Computed values

With r²SCAN, we obtain for BaZn4Ge3 (P4/mmm) a resistivity times mean free path along worst axis of 31.2 ×10⁻¹⁶ Ω m². Calculations on tetragonal ScPt5Sb (P4/mmm) with r²SCAN yield a resistivity times mean free path along worst axis of 59.2 ×10⁻¹⁶ Ω m². With r²SCAN, we obtain for tetragonal Pd9Ag2Au (P4/mmm) a nearest neighbours (Pd–Ag) of 2.79 Å, a nearest neighbours (Pd–Pd) of 2.79 Å and a nearest neighbours (Pd–Au) of 2.80 Å. Calculations on rhombohedral Mg2InNbO6 (R3) with r²SCAN yield a mean electron mass of 1.50 m_e.